First-principles data

* non-crystalline SiO2, one Ne atom, at rest in the lowest-energy site of one cell, centered 3.07 Å from the nearest atom of the pristine glass, shortest contact Ne–O 3.09 Å: r2SCAN+rVV10 (remark: a learned potential made the glass) Bader charge of Ne -0.01 e, largest displacement of an atom of the glass 0.03 Å, strain energy of the glass 0.00 eV